Computed values

An Ir interstitial defect (Ir(i)) in monoclinic hafnium dioxide [No. 14] (charge state 0, total spin 1/2, approximate point group C1) was studied in HSE06 (remark: this charge is never the stable one), where its spin population summed over all Hf atoms equals 0.08 electrons, its spin population summed over all Ir atoms equals 0.58 electrons and its spin population summed over all O atoms equals 0.34 electrons.